[binary-encounter-Bethe (BEB) theory on G0W0 levels//ωB97X-D3(BJ)] gaseous Si(OH)3, name: trihydroxosilicon (remark: not checked against measurements): total electron ionization cross section at 10 eV = 0.152 Å², total electron ionization cross section at 12 eV = 0.340 Å², total electron ionization cross section at 15 eV = 1.00 Å², total electron ionization cross section at 20 eV = 2.69 Å², total electron ionization cross section at 30 eV = 5.40 Å², total electron ionization cross section at 50 eV = 7.94 Å²
[binary-encounter-Bethe (BEB) theory on G0W0 levels//ωB97X-D3(BJ)] gaseous PtBr2(CO)2, name: dibromodicarbonylplatinum (remark: not checked against measurements): total electron ionization cross section at 10 eV = 0.111 Å², total electron ionization cross section at 12 eV = 1.48 Å², total electron ionization cross section at 15 eV = 4.35 Å², total electron ionization cross section at 20 eV = 8.57 Å², total electron ionization cross section at 30 eV = 14.7 Å², total electron ionization cross section at 50 eV = 19.4 Å²
[binary-encounter-Bethe (BEB) theory on G0W0 levels//ωB97X-D3(BJ)] gaseous FeCpCl(CO)2, name: dicarbonylchloro(cyclopentadienyl)iron (remark: not checked against measurements): total electron ionization cross section at 10 eV = 0.376 Å², total electron ionization cross section at 12 eV = 1.53 Å², total electron ionization cross section at 15 eV = 3.50 Å², total electron ionization cross section at 20 eV = 7.89 Å², total electron ionization cross section at 30 eV = 15.2 Å², total electron ionization cross section at 50 eV = 22.0 Å²
[binary-encounter-Bethe (BEB) theory on G0W0 levels//ωB97X-D3(BJ)] gaseous Sb(SiH3), name: (silyl)antimony (remark: not checked against measurements): total electron ionization cross section at 10 eV = 0.508 Å², total electron ionization cross section at 12 eV = 1.60 Å², total electron ionization cross section at 15 eV = 3.42 Å², total electron ionization cross section at 20 eV = 6.08 Å², total electron ionization cross section at 30 eV = 9.04 Å², total electron ionization cross section at 50 eV = 10.3 Å²
[binary-encounter-Bethe (BEB) theory on G0W0 levels//ωB97X-D3(BJ)] gaseous Si(NHtBu)2, name: bis(tert-butylamido)silicon (remark: not checked against measurements): total electron ionization cross section at 10 eV = 0.723 Å², total electron ionization cross section at 12 eV = 1.85 Å², total electron ionization cross section at 15 eV = 5.16 Å², total electron ionization cross section at 20 eV = 12.5 Å², total electron ionization cross section at 30 eV = 22.9 Å², total electron ionization cross section at 50 eV = 31.0 Å²
[binary-encounter-Bethe (BEB) theory on G0W0 levels//ωB97X-D3(BJ)] gaseous NiF(acac), name: (acetylacetonato)fluoronickel (remark: not checked against measurements): total electron ionization cross section at 10 eV = 0.0688 Å², total electron ionization cross section at 12 eV = 0.461 Å², total electron ionization cross section at 15 eV = 1.71 Å², total electron ionization cross section at 20 eV = 5.22 Å², total electron ionization cross section at 30 eV = 10.9 Å², total electron ionization cross section at 50 eV = 16.6 Å²
[binary-encounter-Bethe (BEB) theory on G0W0 levels//ωB97X-D3(BJ)] gaseous SnMe(OMe)2, name: dimethoxo(methyl)tin (remark: not checked against measurements): total electron ionization cross section at 10 eV = 0.191 Å², total electron ionization cross section at 12 eV = 0.958 Å², total electron ionization cross section at 15 eV = 2.56 Å², total electron ionization cross section at 20 eV = 6.40 Å², total electron ionization cross section at 30 eV = 11.8 Å², total electron ionization cross section at 50 eV = 16.3 Å²
[binary-encounter-Bethe (BEB) theory on Hartree-Fock orbitals with an ωB97M-V threshold] gaseous MnBr(CO)3, name: bromotricarbonylmanganese (remark: not checked against measurements; its ionization threshold is unsure): total electron ionization cross section at 10 eV = 0.100 Å², total electron ionization cross section at 12 eV = 0.792 Å², total electron ionization cross section at 15 eV = 2.14 Å², total electron ionization cross section at 20 eV = 4.32 Å²